HSE06 hybrid DFT predicts that an As_{F} center in rutile MgF₂ (remark: the host's gap may be too narrow) has a charge-state transition level (3+/2+) referenced to the VBM of 3.34 eV, a charge-state transition level (3+/2+) under the CBM of 6.13 eV, a charge-state transition level (2+/+) referenced to the VBM of 4.81 eV, a charge-state transition level (2+/+) under the CBM of 4.65 eV, a charge-state transition level (+/0) referenced to the VBM of 5.41 eV and a charge-state transition level (+/0) under the CBM of 4.06 eV.

DD-RSH-CAM predicts that Na on Mg's site in MgAl2O4 spinel (space group Fd-3m) (remark: a lower state may be missing; the host's gap may be too wide; this method missed its lab check) has a charge-state transition level (0/-) referenced to the VBM of 2.52 eV and a charge-state transition level (0/-) under the CBM of 6.71 eV.

HSE06 hybrid DFT gives a Moᵢ center in ordered Sc₀.₁₂₅Al₀.₈₇₅N (space group Cm) (atomically ordered alloy) (remark: a lower state may be missing; less sure for a partly filled d or f shell; a charge may not be stable; the host's gap may be too narrow; this method missed its lab check) a charge-state transition level (4+/3+) referenced to the VBM of 0.87 eV and a charge-state transition level (4+/3+) under the CBM of 4.51 eV.

DD-r²SCAN predicts that an Ag_{Sn} center in rutile SnO₂ (space group P4₂/mnm) (most stable configuration of each charge state) (remark: not checked against measurements) has a charge-state transition level (+/0) referenced to the VBM of 1.33 eV, a pressure coefficient of ε(+1/0) − E_V of 16 meV/GPa and a d(E_C − E_T)/dp, +1/0 level of 38 meV/GPa.

DD-r²SCAN predicts that V_{Ga}–Mn_{Ga} in α-GaN (μ_tot(q = +2) = 1 μB, μ_tot(q = +1) = 2 μB) (remark: the spin is unsure; may be a broken-symmetry spin state) has a charge-state transition level (2+/+) referenced to the VBM of 0.86 eV and a charge-state transition level (2+/+) under the CBM of 2.83 eV.

DD-r²SCAN predicts that a V_{Zn} center in wurtzite ZnO (most stable configuration of each charge state) (remark: not checked against measurements) has a charge-state transition level (0/-) referenced to the VBM of 1.25 eV, a pressure coefficient of ε(0/-1) − E_V of -13 meV/GPa and a d(E_C − E_T)/dp, 0/-1 level of 29 meV/GPa.

HSE06 hybrid DFT gives a Pb_{C} center in 4H-SiC (2b site, CN = 4 (Si), d_avg = 1.88 Å) (remark: spin-orbit coupling matters here, and is left out; the host's gap may be too narrow) a charge-state transition level (2+/+) referenced to the VBM of 0.61 eV, a charge-state transition level (2+/+) under the CBM of 2.53 eV, a charge-state transition level (+/0) referenced to the VBM of 1.07 eV and a charge-state transition level (+/0) under the CBM of 2.07 eV.

DD-RSH-CAM predicts that B replacing Dy in cubic Dy2O3 (space group Ia-3, cubic) (at the 8a Wyckoff position with 6 O nearest neighbours, average distance 2.28 Å) (remark: a charge may not be stable; the host's gap may be too wide; 4f levels left out) has a charge-state transition level (-/2-) referenced to the VBM of 6.58 eV and a charge-state transition level (-/2-) under the CBM of 0.16 eV.

dielectric-dependent range-separated hybrid r²SCAN predicts that the O adatom on free-standing monolayer SnS (puckered) (remark: one charge is never the lowest in HSE06 (negative U); such values missed their lab check) has a charge-state transition level (0/-) referenced to the VBM of 2.35 eV, a charge-state transition level (0/-) under the CBM of 0.73 eV and a (0/-1) charge transition level relative to the vacuum level of -3.32 eV.

HSE06 hybrid DFT gives a Bᵢ center in ordered Hf₀.₅Zr₀.₅O₂ (space group P2₁) (atomically ordered alloy) (remark: a lower state may be missing; the host's gap may be too narrow; this method missed its lab check) a charge-state transition level (3+/-) referenced to the VBM of 4.21 eV and a charge-state transition level (3+/-) under the CBM of 1.54 eV.

HSE06 hybrid DFT gives an Y_{Ge} center in hexagonal GeO₂ (remark: not converged with the cell's size; the host's gap may be too narrow; not checked against measurements) a charge-state transition level (3+/+) referenced to the VBM of 1.72 eV and a charge-state transition level (3+/+) under the CBM of 4.13 eV.

r²SCAN+rVV10 gives interstitial Ni inside the layer in free-standing monolayer 2H-MoSe2 (remark: the same atoms are lower as another defect; such values missed their lab check) a charge-state transition level (0/-) referenced to the VBM of 1.64 eV, a charge-state transition level (0/-) under the CBM of -0.07 eV and a (0/-1) charge transition level relative to the vacuum level of -3.94 eV.

PBEsol on r²SCAN geometries predicts that an interstitial metal atom, Co, in a-SiN:H with hydrogen concentration of 20 at.% (averaged over the lowest-energy site in each cell) (remark: not checked against measurements; the glass is a bond-switching model) has a charge-state transition level (+/0) referenced to the VBM of 1.36 eV.

r2SCAN meta-GGA predicts that B on Si's site in α-quartz SiO2 (space group P3221) (net spin 2 μB at charge +1 and 1 μB at charge 0, in a metastable form at charge +1) (remark: the same atoms are lower as another defect; one charge would lose its carrier to a band; this method missed its lab check) has a charge-state transition level (+/0) referenced to the VBM of -0.03 eV and a charge-state transition level (+/0) under the CBM of 6.63 eV.

HSEsol gives an Y_{Al} center in wurtzite AlN (space group P6₃mc) (most stable configuration of each charge state) (remark: not checked against measurements) a charge-state transition level (+/0) referenced to the VBM of 0.08 eV, a pressure coefficient of ε(+1/0) − E_V of 2 meV/GPa and a d(E_C − E_T)/dp, +1/0 level of 41 meV/GPa.

PBEsol on r²SCAN geometries gives an extra Sn atom in amorphous AlN (mean over cells' lowest sites) (remark: not checked against measurements; a learned potential made the glass; a charge between them is left out, as it didn't stay on the guest) a charge-state transition level (4+/2+) referenced to the VBM of 0.09 eV.

r²SCAN with HSE06 band edges gives a Taᵢ center in B₄C (space group Cm) (remark: a lower state may be missing; spin-orbit coupling matters here, and is left out; less sure for a partly filled d or f shell; the host's gap may be too narrow) a charge-state transition level (-/3-) referenced to the VBM of 3.18 eV and a charge-state transition level (-/3-) under the CBM of 0.62 eV.

r2SCAN meta-GGA gives Mn on Al's site in α-Al2O3 (space group R-3c) (in its lowest form at each charge) (remark: not checked against measurements) a charge-state transition level (0/-) referenced to the VBM of 3.43 eV, a pressure coefficient of ε(0/-1) − E_V of 25 meV/GPa and a d(E_C − E_T)/dp, 0/-1 level of 25 meV/GPa.

HSE06 hybrid DFT gives an Asᵢ center in zinc blende Ge₀.₅Si₀.₅ (space group F-43m) (remark: a lower state may be missing; this method missed its lab check) a charge-state transition level (+/0) referenced to the VBM of 0.51 eV, a charge-state transition level (+/0) under the CBM of 0.58 eV, a charge-state transition level (0/-) referenced to the VBM of 0.77 eV and a charge-state transition level (0/-) under the CBM of 0.32 eV.

r²SCAN+rVV10 + SOC predicts that bismuth adatom on free-standing single-layer 1T-PtSe₂ (remark: such values missed their lab check) has a charge-state transition level (+/0) referenced to the VBM of 0.08 eV, a charge-state transition level (+/0) under the CBM of 1.31 eV, a (+1/0) charge transition level relative to the vacuum level of -5.67 eV, a charge-state transition level (0/-) referenced to the VBM of 0.94 eV, a charge-state transition level (0/-) under the CBM of 0.46 eV and a (0/-1) charge transition level relative to the vacuum level of -4.81 eV.

HISS predicts that a Ga_{Si} center in beta-Si₃N₄ (μ_tot(q = 0) = 1 μB, μ_tot(q = -1) = 0 μB) (remark: this method missed its lab check) has a charge-state transition level (0/-) referenced to the VBM of 1.07 eV and a charge-state transition level (0/-) under the CBM of 5.55 eV.

r²SCAN+rVV10 on r²SCAN geometries predicts that one extra Zn atom in carbon-doped silicon oxide (SiCOH) with a 1:3 methyl-to-Si ratio (averaged over the lowest-energy site in each cell) (remark: not checked against measurements; the glass is a bond-switching model) has a charge-state transition level (2+/+) referenced to the VBM of 2.14 eV and a charge-state transition level (+/0) referenced to the VBM of 2.20 eV.

r²SCAN with HSE06 band edges gives a Ni_{In} center in ordered In₀.₁₂₅Al₀.₈₇₅N (space group Cm) (atomically ordered alloy) (remark: less sure for a partly filled d or f shell; a charge may not be stable; the host's gap may be too narrow; this method missed its lab check) a charge-state transition level (2+/+) referenced to the VBM of 0.11 eV and a charge-state transition level (2+/+) under the CBM of 4.42 eV.

DD-RSH-CAM + a hydrogenic model with r²SCAN's band mass predicts that an Al_{Zn} center in ordered inverse spinel Zn₂SnO₄ (space group P4₁22) (at the 4a Wyckoff position with 6 O nearest neighbours, average distance 2.13 Å) (remark: the host's gap may be too wide; this method missed its lab check) has a charge-state transition level (+/0) referenced to the VBM of 4.75 eV and a charge-state transition level (+/0) under the CBM of 0.03 eV.